compound  system  theory  result
gaseous SnMe(CF3)⁻  doublet, anion of: methyl(trifluoromethyl)tin  ωB97X-D3(BJ)  Hirshfeld atomic charge of Sn -0.25 e; net Hirshfeld charge on the Me ligand -0.30 e; Hirshfeld charge of the trifluoromethyl group -0.45 e; integrated spin density on the Sn atom (Hirshfeld partitioning) 0.87; Hirshfeld spin on the Me ligand 0.06; sum of Hirshfeld atomic spin populations over the trifluoromethyl ligand 0.07
gaseous SnMe(OH)3  name: trihydroxo(methyl)tin  ωB97X-D3(BJ)  Hirshfeld atomic charge of Sn 0.74 e; net Hirshfeld charge on the Me ligand -0.03 e; Hirshfeld (stockholder) charge on each hydroxo group -0.24 e
gaseous SnMe3(O2CH)  name: (formato)trimethyltin  ωB97X-D3(BJ)  Hirshfeld atomic charge of Sn 0.60 e; sum of Hirshfeld atomic charges within each CH3 ligand -0.09 e; Hirshfeld charge on the formato ligand -0.32 e
gaseous SnEt3Cl⁺  doublet, cation of: chlorotriethyltin  ωB97X-D3(BJ)  Hirshfeld atomic charge of Sn 0.64 e; least positive Hirshfeld charge on one ethyl ligand 0.08 e; most positive Hirshfeld charge on one ethyl ligand 0.33 e; Hirshfeld atomic charge of Cl -0.13 e; integrated spin density on the Sn atom (Hirshfeld partitioning) 0.16; lowest Hirshfeld spin population on one ethyl ligand 0.05
gaseous SnOF2  name: difluorooxotin  ωB97X-D3(BJ)  Hirshfeld atomic charge of Sn 0.95 e; Hirshfeld atomic charge of O -0.43 e; Hirshfeld partial charge on each fluorine atom -0.26 e
gaseous SnH3(SH)⁻  doublet, anion of: trihydrido(sulfanyl)tin  ωB97X-D3(BJ)  Hirshfeld atomic charge of Sn -0.05 e; minimum Hirshfeld atomic charge among terminal H atoms on the central Sn -0.18 e; maximum Hirshfeld charge among terminal H ligands on the Sn center -0.15 e; Hirshfeld charge on the SH ligand -0.46 e; integrated spin density on the Sn atom (Hirshfeld partitioning) 0.53; lowest Hirshfeld spin on a single terminal H at the Sn centre 0.02
gaseous SnMe3(SiMe3)⁺  doublet, cation of: trimethyl(trimethylsilyl)tin  ωB97X-D3(BJ)  Hirshfeld atomic charge of Sn 0.56 e; sum of Hirshfeld atomic charges within each CH3 ligand -0.01 e; Hirshfeld charge on the trimethylsilyl ligand 0.49 e; integrated spin density on the Sn atom (Hirshfeld partitioning) 0.32; sum of Hirshfeld atomic spin populations within each CH3 ligand 0.05; Hirshfeld spin population on the trimethylsilyl ligand 0.52
gaseous SnEt2Cl  name: chlorodiethyltin  ωB97X-D3(BJ)  Hirshfeld atomic charge of Sn 0.40 e; Hirshfeld group charge per CH2CH3 unit -0.07 e; Hirshfeld atomic charge of Cl -0.26 e; integrated spin density on the Sn atom (Hirshfeld partitioning) 0.66; Hirshfeld spin population on each ethyl ligand 0.14; integrated spin density on the Cl atom (Hirshfeld partitioning) 0.07
gaseous SnF4(OMe2)⁻  doublet, in loosely held pieces, anion of: (dimethyl ether)tetrafluorotin  ωB97X-D3(BJ)  Hirshfeld atomic charge of Sn 0.50 e; minimum Hirshfeld charge on a single F atom -0.38 e; most positive stockholder (Hirshfeld) charge of any F atom -0.34 e; integrated spin density on the Sn atom (Hirshfeld partitioning) 0.61; lowest Hirshfeld spin population on a single F atom 0.04; highest Hirshfeld spin population among the fluorine atoms 0.15
gaseous SnH3(OH)  name: trihydrido(hydroxo)tin  ωB97X-D3(BJ)  Hirshfeld atomic charge of Sn 0.49 e; minimum Hirshfeld atomic charge among terminal H atoms on the central Sn -0.09 e; maximum Hirshfeld charge among terminal H ligands on the Sn center -0.07 e; q<sub>Hirshfeld</sub>(OH) -0.25 e
gaseous SnClI2⁻  singlet, anion of: chlorodiiodotin  ωB97X-D3(BJ)  Hirshfeld atomic charge of Sn 0.11 e; Hirshfeld atomic charge of Cl -0.37 e; Hirshfeld partial charge on each iodine atom -0.37 e
gaseous SnCl3(OAc)  name: (acetato)trichlorotin  ωB97X-D3(BJ)  Hirshfeld atomic charge of Sn 0.62 e; minimum Hirshfeld charge on a single Cl atom -0.18 e; most positive stockholder (Hirshfeld) charge of any Cl atom -0.16 e; Hirshfeld charge on the acetato ligand -0.13 e
gaseous SnF4(NCMe)  name: (acetonitrile)tetrafluorotin  ωB97X-D3(BJ)  Hirshfeld atomic charge of Sn 0.85 e; Hirshfeld partial charge on each fluorine atom -0.28 e; Hirshfeld charge on the acetonitrile ligand 0.28 e
gaseous SnEt  name: ethyltin  ωB97X-D3(BJ)  Hirshfeld atomic charge of Sn 0.18 e; Hirshfeld (stockholder) charge of the coordinated ethyl group -0.18 e; integrated spin density on the Sn atom (Hirshfeld partitioning) 0.92; ethyl group Hirshfeld spin population 0.08
gaseous SnH2(AsH3)⁺  doublet, cation of: (arsine)dihydridotin  ωB97X-D3(BJ)  Hirshfeld atomic charge of Sn 0.51 e; Hirshfeld charge on each terminal H atom bonded to the central Sn -0.02 e; Hirshfeld charge on the arsine ligand 0.53 e; integrated spin density on the Sn atom (Hirshfeld partitioning) 0.76; Hirshfeld spin population per terminal H on the central Sn 0.08; Hirshfeld spin population on the arsine ligand 0.08
gaseous SnH3Cl⁻  doublet, anion of: chlorotrihydridotin  ωB97X-D3(BJ)  Hirshfeld atomic charge of Sn 0.00 e; minimum Hirshfeld charge on a single H atom -0.18 e; most positive stockholder (Hirshfeld) charge of any H atom -0.14 e; Hirshfeld atomic charge of Cl -0.53 e; integrated spin density on the Sn atom (Hirshfeld partitioning) 0.61; lowest Hirshfeld spin population on a single H atom 0.02
gaseous SnH3F  name: fluorotrihydridotin  ωB97X-D3(BJ)  Hirshfeld atomic charge of Sn 0.54 e; Hirshfeld partial charge on each hydrogen atom -0.07 e; Hirshfeld atomic charge of F -0.32 e
gaseous SnF2(NH2)⁻  singlet, anion of: amidodifluorotin  ωB97X-D3(BJ)  Hirshfeld atomic charge of Sn 0.16 e; minimum Hirshfeld charge on a single F atom -0.42 e; most positive stockholder (Hirshfeld) charge of any F atom -0.41 e; total Hirshfeld charge of the coordinated NH2 group -0.33 e
gaseous SnMe3Br⁺  doublet, cation of: bromotrimethyltin  ωB97X-D3(BJ)  Hirshfeld atomic charge of Sn 0.65 e; least positive Hirshfeld charge on one methyl ligand 0.06 e; most positive Hirshfeld ligand charge q(CH3) 0.28 e; Hirshfeld atomic charge of Br -0.05 e; integrated spin density on the Sn atom (Hirshfeld partitioning) 0.14; lowest methyl ligand spin population (Hirshfeld) 0.04
gaseous SnH(OMe)3⁻  doublet, anion of: hydridotrimethoxotin  ωB97X-D3(BJ)  Hirshfeld atomic charge of Sn 0.38 e; Hirshfeld charge q of the H atom bonded only to the central Sn -0.13 e; lowest Hirshfeld group charge among the methoxy ligands -0.43 e; maximum Hirshfeld charge among the OMe ligands -0.38 e; integrated spin density on the Sn atom (Hirshfeld partitioning) 0.56; Hirshfeld spin population on the terminal H atom bonded to the central Sn 0.05
gaseous Sn(O)H⁻  singlet, anion of: hydridooxotin  ωB97X-D3(BJ)  Hirshfeld atomic charge of Sn -0.11 e; Hirshfeld atomic charge of O -0.66 e; Hirshfeld atomic charge of H -0.23 e
gaseous Sn(SiH3)3⁺  singlet, cation of: tris(silyl)tin  ωB97X-D3(BJ)  Hirshfeld atomic charge of Sn 0.46 e; Hirshfeld charge on each silyl ligand 0.18 e
gaseous Sn(GeH3)Cl3  name: trichloro(germyl)tin  ωB97X-D3(BJ)  Hirshfeld atomic charge of Sn 0.44 e; Hirshfeld charge on the germyl ligand 0.13 e; Hirshfeld partial charge on each chlorine atom -0.19 e
gaseous SnCl2(PMe3)  name: dichloro(trimethylphosphine)tin  ωB97X-D3(BJ)  Hirshfeld atomic charge of Sn 0.24 e; Hirshfeld partial charge on each chlorine atom -0.30 e; Hirshfeld charge on the trimethylphosphine ligand 0.35 e
gaseous SnCl2(OH)⁻  singlet, anion of: dichloro(hydroxo)tin  ωB97X-D3(BJ)  Hirshfeld atomic charge of Sn 0.18 e; Hirshfeld partial charge on each chlorine atom -0.42 e; q<sub>Hirshfeld</sub>(OH) -0.34 e
gaseous SnF2⁺  doublet, cation of: tin difluoride  ωB97X-D3(BJ)  Hirshfeld atomic charge of Sn 1.29 e; Hirshfeld partial charge on each fluorine atom -0.14 e; integrated spin density on the Sn atom (Hirshfeld partitioning) 0.61; Hirshfeld spin population per F atom 0.19
gaseous SnO(OH)⁻  singlet, anion of: hydroxooxotin  ωB97X-D3(BJ)  Hirshfeld atomic charge of Sn 0.07 e; Hirshfeld charge q of the O atom bonded only to the central Sn -0.68 e; q<sub>Hirshfeld</sub>(OH) -0.39 e
gaseous SnCl3Br⁺  doublet, cation of: bromotrichlorotin  ωB97X-D3(BJ)  Hirshfeld atomic charge of Sn 0.67 e; minimum Hirshfeld charge on a single Cl atom 0.00 e; most positive stockholder (Hirshfeld) charge of any Cl atom 0.07 e; Hirshfeld atomic charge of Br 0.27 e; integrated spin density on the Sn atom (Hirshfeld partitioning) 0.01; lowest Hirshfeld spin population on a single Cl atom 0.00
gaseous SnO  name: tin monoxide  ωB97X-D3(BJ)  Hirshfeld atomic charge of Sn 0.50 e; Hirshfeld atomic charge of O -0.50 e
gaseous SnMe(OH)2  name: dihydroxo(methyl)tin  ωB97X-D3(BJ)  Hirshfeld atomic charge of Sn 0.54 e; net Hirshfeld charge on the Me ligand -0.05 e; Hirshfeld (stockholder) charge on each hydroxo group -0.24 e; integrated spin density on the Sn atom (Hirshfeld partitioning) 0.61; Hirshfeld spin on the Me ligand 0.18; Hirshfeld spin population ρ<sub>s</sub> of each hydroxo group 0.10
gaseous Sn(OH)(dmamp)⁺  doublet, cation of: (1-dimethylamino-2-methyl-2-propoxo)(hydroxo)tin  ωB97X-D3(BJ)  Hirshfeld atomic charge of Sn 0.72 e; q<sub>Hirshfeld</sub>(OH) -0.13 e; Hirshfeld charge on the 1-dimethylamino-2-methyl-2-propoxo ligand 0.41 e; integrated spin density on the Sn atom (Hirshfeld partitioning) 0.55; sum of Hirshfeld spin populations on O and H of the hydroxo ligand 0.18; Hirshfeld spin population on the 1-dimethylamino-2-methyl-2-propoxo ligand 0.27
gaseous SnHBr3  name: tribromohydridotin  ωB97X-D3(BJ)  Hirshfeld atomic charge of Sn 0.45 e; Hirshfeld atomic charge of H -0.04 e; Hirshfeld partial charge on each bromine atom -0.14 e